A vanadium substitutional on aluminum in w-aluminum nitride (charge 0, spin 1, about C3v symmetry, nucleus: N with 3 Al at 1.88 Å and 1 V at 2.01 Å, 2.01 Å from the atom with the most spin) was studied in DFT-HSE06, where its nitrogen-14 hyperfine interaction tensor eigenvalue closest to zero equals -2.46 MHz, its ¹⁴N principal hyperfine coupling constant (middle by magnitude) equals -2.46 MHz, its principal ¹⁴N hyperfine coupling constant of largest magnitude equals -3.78 MHz and its core polarisation term of the ¹⁴N isotropic HFCC equals -0.07 MHz.
Fe on Ga's site next to O on N's site in wurtzite GaN (P63mc) (charge +1, spin 5/2, about Cs symmetry, nucleus: N with 1 Fe at 1.94 Å and 3 Ga at 1.95 to 1.96 Å, 1.94 Å from the atom with the most spin, mean of 2 alike) was studied in DFT-HSE06, where its nitrogen-14 hyperfine interaction tensor eigenvalue closest to zero equals 3.51 MHz, its ¹⁴N principal hyperfine coupling constant (middle by magnitude) equals 3.70 MHz, its principal ¹⁴N hyperfine coupling constant of largest magnitude equals 6.74 MHz and its core polarisation term of the ¹⁴N isotropic HFCC equals -1.77 MHz.